First-principles data

- non-crystalline InGaZnO<sub>4</sub> formed by cooling at 270 kelvin per picosecond, Ga atom (bonded to 5 O; to 4 O without the defect; 3.68 Å from the defect) at interstitial H (charge -1; as H on metal; nearest metals Zn at 1.7 Å, In at 1.8 Å, Zn at 2.9 Å, Ga at 3.2 Å and In at 3.4 Å): r²SCAN (remark: not checked against measurements; a learned potential made the glass; usually not the lowest form at this charge; includes a lasting rearrangement of the glass; without the cell's charged background, about 0.2 eV higher per unit of positive charge; with the core hole its sign may differ) initial-state Ga 1s core-level binding energy shift relative to the Ga average in the defect-free film -0.06 eV, initial-state ΔBE(Ga 1s) vs. the same atom without the defect -0.34 eV